First-principles data

According to PBEsol, In2AlGa3N6 (space group P1, triclinic) has a calculated min. direct gap of 1.095 eV.